First-principles data

[DFT-r2SCAN] hexagonal TaTi2C2Si in #187, -0.8% strain applied along the [11-20] axis: density of states within about 0.4 eV of the Fermi energy = 0.355 states/eV per atom, energy relative to the unstrained structure = 0.746 meV per atom, uniaxial stress σ (positive in tension) = -2.177 GPa
[PBEsol+SOC] Ga2SbB3N6 in P3m1: density of states within about 0.4 eV of the Fermi energy = 0.139 states/eV per atom
[r²SCAN+rVV10] trigonal NbW3S7Se in #156: density of states within about 0.4 eV of the Fermi energy = 0.183 states/eV per atom
[optB88-vdW] orthorhombic NbWMo2S8 in #25, -2% (010) biaxial strain: density of states within about 0.4 eV of the Fermi energy = 0.235 states/eV per atom
[DFT-PBE] tetragonal GaAlNAs in #119: density of states within about 0.4 eV of the Fermi energy = 0.132 states/eV per atom, ΔE relative to the Pmm2 configuration = 5.523 meV per atom
[DFT (LDA)] cohenite (iron carbide), -1% strain applied along the [001] axis: density of states within about 0.4 eV of the Fermi energy = 0.802 states/eV per atom, spin polarisation of the electronic states near the Fermi level = -27.36 %, largest on-site spin moment = 2.087 Bohr magnetons
[SCAN] hexagonal NbMo3N4 in #187, P-6m2 chemical order, 12% hetero-pairs: density of states within about 0.4 eV of the Fermi energy = 0.440 states/eV per atom
[vdW-DF-cx] monoclinic PdPtNi6Si8 in #6: density of states within about 0.4 eV of the Fermi energy = 0.271 states/eV per atom
[DFT-PBEsol] spinel Ni3O4, +3% (001) biaxial strain: density of states within about 0.4 eV of the Fermi energy = 0.669 states/eV per atom, energy relative to the unstrained structure = 10.79 meV per atom, mean biaxial stress (tension positive) = 5.735 GPa
[DFT-PBE] cubic ZnMn2Te4 in #227, +0.8% (110) biaxial strain: density of states within about 0.4 eV of the Fermi energy = 0.472 states/eV per atom, spin polarisation of the electronic states near the Fermi level = 44.95 %, largest on-site spin moment = 3.699 Bohr magnetons, energy relative to the unstrained structure = 0.579 meV per atom, mean biaxial stress (tension positive) = 0.600 GPa
[DFT (LDA)] tetragonal TiV4Si3 in #140, +1.5% (001) biaxial strain (remark: doubtful: the average over energy may be far from the value at the Fermi level itself, and can even change the other way): density of states within about 0.4 eV of the Fermi energy = 0.852 states/eV per atom
[DFT-PBEsol] MgCd in Pmma: density of states within about 0.4 eV of the Fermi energy = 0.298 states/eV per atom, Drude ħω_p (rms average over x, y and z) = 6.931 eV, (ρλ)_avg over directions = 12.22 10⁻¹⁶ Ω m²
[optB88-vdW] TaWSe4 in C2/m, +1% uniaxial strain along [001] (remark: doubtful): density of states within about 0.4 eV of the Fermi energy = 0.461 states/eV per atom
[optB88-vdW] hexagonal GaAlBAs3 in #186: density of states within about 0.4 eV of the Fermi energy = 0.375 states/eV per atom
[DFT-r2SCAN] cubic CuNi4GaSe8 in #216: density of states within about 0.4 eV of the Fermi energy = 0.573 states/eV per atom
[rev-vdW-DF2] orthorhombic Mo3ReS8 in #44, +0.75% strain applied along the [100] axis: density of states within about 0.4 eV of the Fermi energy = 0.254 states/eV per atom, energy relative to the unstrained structure = 0.588 meV per atom, uniaxial stress σ (positive in tension) = 1.120 GPa
[DFT (LDA)] monoclinic Ge8Si7C in #8, -2.4% strain along the [001] axis, no transverse cell relaxation: density of states within about 0.4 eV of the Fermi energy = 0.083 states/eV per atom, energy relative to the unstrained structure = 6.100 meV per atom, uniaxial stress σ (positive in tension) = -4.142 GPa
[WC] monoclinic WHf2SiO8 in #6 (remark: doubtful: a missing or small moment may come from starting with too little spin, or none): density of states within about 0.4 eV of the Fermi energy = 0.211 states/eV per atom
[DFT-PBE] hexagonal iron germanide in #191, non-spin-polarized (remark: doubtful): density of states within about 0.4 eV of the Fermi energy = 1.518 states/eV per atom
[DFT-PBE] orthorhombic cobalt chromate in #63 (remark: doubtful): density of states within about 0.4 eV of the Fermi energy = 0.539 states/eV per atom
[revPBE] trigonal Cu2SSe in #156, -3% (100) biaxial strain: density of states within about 0.4 eV of the Fermi energy = 0.340 states/eV per atom
[DFT-PBEsol] trigonal Ta3NbV2N6 in #150, -1.6% (0001) biaxial strain (remark: doubtful): density of states within about 0.4 eV of the Fermi energy = 0.208 states/eV per atom
[DFT-PBE] hexagonal Zr5Ge3 in #193, +2% strain applied along the [0001] axis: density of states within about 0.4 eV of the Fermi energy = 0.544 states/eV per atom, uniaxial stress σ (positive in tension) = 4.078 GPa
[PBE+U] orthorhombic BaVO2S in #25, non-spin-polarized (remark: doubtful): density of states within about 0.4 eV of the Fermi energy = 0.558 states/eV per atom